Relaxed structures from a DFT study of the etch step (*O)2Si(OH)2 + H2O(g) + H2O(g) → (*O)Si(OH)3 + *OH + H2O(g) (H2O breaking the Si-O back bond, with a second H2O as the proton's relay; once the site has reacted with 1 H2O) on amorphous Si2N2O with 1.7 NH2, 3.4 OH and 3.4 NH per nm²

They can include metastable forms, forms that only their symmetry keeps from distorting, and reference structures, such as a clean host or a free molecule. Many lattices were held, and may come from another functional. Learned potentials proposed many of the starting structures, and made any amorphous part.

A slab (27 H, 37 N, 21 O and 35 Si atoms), relaxed in r2SCAN+rVV10 with the first 43 atoms held:
120
Lattice="10.922 0 0 0.0679 10.7905 0 0 0 27.5" pbc="T T F"
H 0.708 9.594 6
H 10.115 7.177 6.79
N 0.896 10.101 6.853
H 7.608 5.787 6.981
H 4.85 7.588 7.139
H 3.106 3.447 7.18
H 0.412 4.178 7.15
H 6.426 8.573 7.28
H 3.903 5.499 7.486
H 7.761 3.693 7.649
O 9.733 1.228 7.785
H 4.053 0.94 7.923
N 7.094 8.241 7.956
Si 10.594 10.637 7.956
N 2.712 3.195 8.079
Si 4.576 6.609 8.206
Si 7.427 6.565 8.23
Si 10.137 7.73 8.165
N 9.49 9.339 8.226
N 7.232 0.273 8.261
Si 1.631 9.395 8.302
H 3.095 9.39 8.338
N 7.762 3.068 8.436
Si 1.142 3.917 8.402
H 6.286 0.528 8.525
Si 8.35 1.5 8.583
N 0.922 7.84 8.628
Si 3.59 1.934 8.909
Si 7.85 9.495 8.861
N 6.018 6.035 9.082
N 8.939 6.819 9.06
N 0.775 10.541 9.269
N 3.588 7.161 9.469
O 0.424 2.97 9.571
N 1.164 5.246 9.554
Si 1.85 6.815 9.665
O 4.874 2.335 9.835
O 2.588 1.441 10.069
Si 8.107 3.356 10.133
N 8.503 1.684 10.304
N 9.365 4.446 10.44
Si 9.002 6.091 10.548
Si 0.161 4.258 10.594
Si 1.454 0.444 10.609
N 7.675 9.652 10.607
Si 6.16 5.459 10.732
N 6.686 3.822 10.952
Si 7.766 0.527 11.239
Si 3.832 7.173 11.186
Si 5.57 2.558 11.287
O 10.346 6.605 11.28
N 2.102 7.263 11.344
O 2.455 10.044 11.267
N 7.523 6.286 11.416
O 4.791 5.881 11.499
N 0.419 1.039 11.884
N 6.259 1.088 11.93
O 4.392 8.376 12.124
Si 1.813 8.79 12.066
N 0.141 9.115 12.083
O 4.631 3.332 12.337
N 0.428 4.021 12.315
Si 7.963 9.202 12.316
Si 10.439 7.636 12.544
N 8.783 10.742 12.548
Si 10.46 10.614 12.689
Si 0.821 2.415 12.867
N 8.839 7.912 12.949
Si 8.01 6.401 13.06
N 2.436 2.22 13.312
Si 5.902 0.169 13.405
N 6.616 9.326 13.373
Si 3.676 3.351 13.614
Si 10.82 5.083 13.706
N 0.418 6.749 13.679
N 2.326 8.697 13.712
Si 4.004 8.972 13.651
N 9.069 5.223 13.821
N 4.314 10.687 13.758
O 3.214 4.831 14.074
O 10.87 2.155 14.252
O 10.669 10.483 14.327
Si 3.202 1.102 14.415
H 7.606 1.09 14.358
N 7.002 6.551 14.419
O 6.679 0.981 14.629
Si 6.479 8.189 14.746
Si 1.407 7.68 14.761
N 4.234 2.402 14.94
N 4.797 8.209 14.931
N 0.694 4.562 15.135
H 5.19 2.294 15.245
Si 0.29 0.897 15.251
Si 8.149 5.537 15.292
H 4.283 7.471 15.406
H 10.834 9.141 15.446
N 1.967 0.628 15.488
Si 2.32 5.028 15.459
H 0.383 3.706 15.568
N 2.385 6.699 15.774
O 7.45 4.221 15.925
O 0.469 8.457 15.858
O 7.312 8.744 16.029
H 2.243 10.753 16.224
H 3.379 3.357 16.343
H 9.773 6.93 16.319
H 7.315 1.182 16.433
N 8.94 6.389 16.543
H 7.88 8.071 16.454
O 10.52 1.029 16.688
O 2.965 4.183 16.691
H 9.567 1.232 16.785
H 2.264 6.943 16.752
O 7.888 1.757 16.971
Si 7.324 3.268 17.229
H 9.067 5.893 17.418
H 5.139 3.825 17.529
O 5.769 3.105 17.652
O 8.284 3.961 18.35
H 8.426 3.49 19.174

A slab (27 H, 37 N, 21 O and 35 Si atoms), relaxed in r2SCAN+rVV10 with the first 43 atoms held:
120
Lattice="10.922 0 0 0.0679 10.7905 0 0 0 27.5" pbc="T T F"
H 0.708 9.594 6
H 10.115 7.177 6.79
N 0.896 10.101 6.853
H 7.609 5.787 6.981
H 4.85 7.588 7.139
H 3.106 3.447 7.18
H 0.412 4.178 7.151
H 6.426 8.573 7.28
H 3.903 5.499 7.486
H 7.761 3.693 7.649
O 9.733 1.228 7.785
H 4.053 0.94 7.923
N 7.094 8.241 7.956
Si 10.594 10.637 7.956
N 2.712 3.195 8.079
Si 4.576 6.609 8.206
Si 7.427 6.565 8.23
Si 10.137 7.73 8.165
N 9.49 9.339 8.226
N 7.232 0.273 8.261
Si 1.631 9.395 8.302
H 3.095 9.39 8.338
N 7.762 3.069 8.437
Si 1.142 3.917 8.402
H 6.286 0.528 8.525
Si 8.35 1.501 8.583
N 0.922 7.84 8.628
Si 3.59 1.934 8.909
Si 7.85 9.495 8.861
N 6.018 6.035 9.082
N 8.939 6.819 9.06
N 0.775 10.541 9.269
N 3.588 7.161 9.469
O 0.424 2.97 9.571
N 1.164 5.246 9.554
Si 1.85 6.815 9.665
O 4.874 2.335 9.835
O 2.588 1.441 10.069
Si 8.107 3.356 10.133
N 8.503 1.684 10.305
N 9.365 4.446 10.44
Si 9.002 6.091 10.548
Si 0.161 4.258 10.594
Si 1.457 0.441 10.609
N 7.664 9.664 10.609
Si 6.161 5.461 10.726
N 6.687 3.828 10.948
Si 3.831 7.167 11.187
Si 7.775 0.54 11.256
Si 5.566 2.574 11.292
O 10.348 6.592 11.28
N 2.101 7.25 11.345
O 2.455 10.031 11.257
N 7.522 6.297 11.395
O 4.794 5.882 11.496
N 0.429 1.033 11.892
N 6.284 1.125 11.966
O 4.39 8.363 12.136
Si 1.805 8.779 12.052
N 0.137 9.104 12.052
O 4.62 3.371 12.32
N 0.38 4.003 12.34
Si 7.972 9.209 12.309
Si 10.435 7.633 12.534
N 8.803 10.734 12.542
Si 10.472 10.599 12.681
Si 0.835 2.405 12.881
N 8.838 7.912 12.941
Si 7.989 6.415 13.036
N 2.457 2.227 13.281
Si 5.915 0.184 13.411
N 6.632 9.347 13.376
Si 3.667 3.389 13.602
Si 3.972 8.997 13.638
Si 10.743 5.079 13.728
N 0.377 6.738 13.686
N 2.302 8.687 13.704
N 4.314 10.697 13.678
N 8.977 5.208 13.851
O 3.144 4.842 14.067
O 0.031 2.089 14.314
N 6.906 6.583 14.309
O 10.712 10.44 14.312
Si 3.259 1.121 14.369
O 6.582 0.912 14.7
Si 6.427 8.187 14.69
H 9.262 2.327 14.824
Si 1.383 7.668 14.76
N 4.237 2.444 14.912
N 4.763 8.284 14.957
N 0.612 4.576 15.159
Si 0.412 0.782 15.269
H 5.146 2.437 15.34
Si 7.911 5.495 15.255
N 2.083 0.567 15.449
H 4.262 7.518 15.407
O 8.59 2.473 15.51
Si 2.256 5.018 15.46
H 10.78 9.084 15.483
H 0.302 3.737 15.628
N 2.363 6.689 15.768
Si 7.523 1.338 15.924
O 6.795 4.537 15.905
O 0.46 8.433 15.878
O 7.308 8.59 16.029
H 2.398 10.695 16.174
H 9.755 6.548 16.346
H 7.908 7.848 16.328
H 3.365 3.4 16.4
H 7.919 9.949 16.425
H 6.972 3.815 16.525
N 8.784 6.297 16.508
O 8.209 0.07 16.654
O 2.824 4.156 16.704
H 2.246 6.935 16.746
O 10.737 0.789 16.752
H 9.814 0.469 16.861
O 6.586 2.129 17.025
H 8.664 5.969 17.457
H 6.432 1.681 17.859

A slab (29 H, 37 N, 22 O and 35 Si atoms), relaxed in r2SCAN+rVV10 with the first 43 atoms held:
123
Lattice="10.922 0 0 0.0679 10.7905 0 0 0 27.5" pbc="T T F"
H 0.708 9.594 6
H 10.115 7.177 6.79
N 0.896 10.101 6.853
H 7.609 5.787 6.981
H 4.85 7.588 7.139
H 3.106 3.447 7.18
H 0.412 4.178 7.151
H 6.426 8.573 7.28
H 3.903 5.499 7.486
H 7.761 3.693 7.649
O 9.733 1.228 7.785
H 4.053 0.94 7.923
N 7.094 8.241 7.956
Si 10.594 10.637 7.956
N 2.712 3.195 8.079
Si 4.576 6.609 8.206
Si 7.427 6.565 8.23
Si 10.137 7.73 8.165
N 9.49 9.339 8.226
N 7.232 0.273 8.261
Si 1.631 9.395 8.302
H 3.095 9.39 8.338
N 7.762 3.069 8.437
Si 1.142 3.917 8.402
H 6.286 0.528 8.525
Si 8.35 1.501 8.583
N 0.922 7.84 8.628
Si 3.59 1.934 8.909
Si 7.85 9.495 8.861
N 6.018 6.035 9.082
N 8.939 6.819 9.06
N 0.775 10.541 9.269
N 3.588 7.161 9.469
O 0.424 2.97 9.571
N 1.164 5.246 9.554
Si 1.85 6.815 9.665
O 4.874 2.335 9.835
O 2.588 1.441 10.069
Si 8.107 3.356 10.133
N 8.503 1.684 10.305
N 9.365 4.446 10.44
Si 9.002 6.091 10.548
Si 0.161 4.258 10.594
Si 1.46 0.438 10.609
N 7.648 9.649 10.604
Si 6.162 5.459 10.727
N 6.684 3.826 10.953
Si 7.758 0.53 11.23
Si 3.836 7.159 11.188
Si 5.565 2.564 11.297
O 10.342 6.591 11.293
N 2.107 7.248 11.348
O 2.462 10.033 11.262
N 7.521 6.308 11.385
O 4.784 5.859 11.49
N 0.423 1.028 11.886
N 6.264 1.098 11.927
N 0.143 9.098 12.038
O 4.413 8.347 12.14
Si 1.814 8.777 12.055
N 0.392 3.997 12.341
Si 7.958 9.222 12.317
O 4.656 3.311 12.397
Si 10.432 7.64 12.541
N 8.795 10.74 12.511
Si 10.456 10.592 12.655
Si 0.83 2.392 12.882
Si 8.002 6.44 13.021
N 8.834 7.93 12.952
N 2.452 2.193 13.278
Si 5.927 0.217 13.423
N 6.64 9.369 13.417
Si 4.007 8.981 13.646
Si 3.668 3.339 13.654
Si 10.744 5.083 13.72
N 0.373 6.747 13.698
N 2.326 8.677 13.702
N 4.33 10.691 13.723
N 8.982 5.194 13.783
O 3.173 4.812 14.097
O 0.022 2.062 14.318
N 6.856 6.517 14.264
O 10.655 10.399 14.281
Si 3.19 1.063 14.388
O 6.661 1.083 14.597
Si 6.46 8.157 14.717
O 6.778 3.81 14.844
Si 1.389 7.679 14.763
N 4.107 2.385 15.012
H 9.363 2.368 14.96
Si 7.682 5.17 14.997
N 4.787 8.261 14.971
N 0.624 4.559 15.148
Si 0.338 0.719 15.256
N 2.005 0.479 15.442
H 4.27 7.505 15.418
Si 7.151 2.345 15.464
Si 2.254 5.031 15.459
H 0.326 3.705 15.594
H 10.711 8.99 15.575
H 4.865 2.344 15.671
O 8.746 2.384 15.716
N 2.375 6.694 15.771
O 0.525 8.462 15.91
O 7.414 8.438 16.005
H 2.298 10.512 16.077
H 3.168 3.33 16.437
H 7.491 9.321 16.418
O 10.64 0.704 16.734
O 2.855 4.209 16.738
N 7.99 5.463 16.651
H 2.188 6.925 16.743
H 8.253 6.426 16.846
H 9.675 0.665 16.85
O 6.437 2.161 16.919
H 8.605 4.822 17.139
H 6.121 2.991 17.394
H 7.306 0.695 17.519
H 6.218 5.002 17.522
O 8 10.733 17.461
H 4.696 4.589 17.556
O 5.57 4.394 17.933
H 8.138 10.425 18.362

A slab (25 H, 37 N, 20 O and 35 Si atoms), relaxed in r2SCAN+rVV10 with the first 43 atoms held:
117
Lattice="10.922 0 0 0.0679 10.7905 0 0 0 27.5" pbc="T T F"
H 0.708 9.594 6
H 10.115 7.177 6.79
N 0.896 10.101 6.853
H 7.609 5.787 6.981
H 4.85 7.588 7.139
H 3.106 3.447 7.18
H 0.412 4.178 7.151
H 6.426 8.573 7.28
H 3.903 5.499 7.486
H 7.761 3.693 7.649
O 9.733 1.228 7.785
H 4.053 0.94 7.923
N 7.094 8.241 7.956
Si 10.594 10.637 7.956
N 2.712 3.195 8.079
Si 4.576 6.609 8.206
Si 7.427 6.565 8.23
Si 10.137 7.73 8.165
N 9.49 9.339 8.226
N 7.232 0.273 8.261
Si 1.631 9.395 8.302
H 3.095 9.39 8.338
N 7.762 3.069 8.437
Si 1.142 3.917 8.402
H 6.286 0.528 8.525
Si 8.35 1.501 8.583
N 0.922 7.84 8.628
Si 3.59 1.934 8.909
Si 7.85 9.495 8.861
N 6.018 6.035 9.082
N 8.939 6.819 9.06
N 0.775 10.541 9.269
N 3.588 7.161 9.469
O 0.424 2.97 9.571
N 1.164 5.246 9.554
Si 1.85 6.815 9.665
O 4.874 2.335 9.835
O 2.588 1.441 10.069
Si 8.107 3.356 10.133
N 8.503 1.684 10.305
N 9.365 4.446 10.44
Si 9.002 6.091 10.548
Si 0.161 4.258 10.594
Si 1.459 0.439 10.608
N 7.649 9.656 10.608
Si 6.161 5.461 10.727
N 6.684 3.827 10.953
Si 7.76 0.536 11.241
Si 3.835 7.16 11.186
Si 5.56 2.57 11.302
O 10.341 6.595 11.291
N 2.105 7.249 11.346
O 2.461 10.034 11.263
N 7.52 6.313 11.384
O 4.786 5.865 11.492
N 0.421 1.031 11.884
N 6.271 1.11 11.954
N 0.14 9.103 12.036
O 4.41 8.353 12.134
Si 1.811 8.779 12.054
N 0.406 4 12.333
Si 7.959 9.221 12.317
O 4.638 3.328 12.382
Si 10.433 7.643 12.54
N 8.794 10.741 12.523
Si 10.459 10.596 12.658
Si 0.838 2.396 12.876
Si 8.011 6.436 13.017
N 8.835 7.93 12.954
N 2.457 2.188 13.277
Si 5.926 0.204 13.436
N 6.638 9.354 13.416
Si 3.997 8.976 13.641
Si 3.664 3.347 13.653
Si 10.753 5.088 13.705
N 8.997 5.188 13.749
N 0.375 6.753 13.695
N 2.32 8.677 13.701
N 4.33 10.681 13.724
O 3.167 4.812 14.111
O 0.022 2.074 14.313
N 6.881 6.499 14.28
O 10.675 10.411 14.283
Si 3.208 1.067 14.39
O 6.643 1.025 14.661
Si 6.443 8.128 14.702
O 6.85 3.761 14.752
Si 1.386 7.678 14.767
N 4.138 2.386 14.987
H 9.344 2.356 14.999
Si 7.719 5.138 14.982
N 4.776 8.234 14.955
N 0.61 4.567 15.138
Si 0.365 0.736 15.247
N 2.026 0.478 15.445
H 4.252 7.483 15.405
Si 7.133 2.325 15.463
Si 2.242 5.023 15.473
H 0.329 3.701 15.571
H 10.709 8.996 15.577
H 4.825 2.421 15.721
O 8.733 2.308 15.763
N 2.366 6.69 15.773
O 0.528 8.475 15.91
O 7.375 8.449 16.015
H 2.315 10.505 16.075
H 7.259 9.314 16.419
H 3.13 3.329 16.524
N 8.076 5.337 16.627
O 10.637 0.783 16.718
H 9.754 1.187 16.737
H 2.197 6.923 16.748
O 2.77 4.197 16.766
O 6.382 2.254 16.913
H 8.219 6.297 16.922
H 8.775 4.735 17.044
H 6.467 3.045 17.456
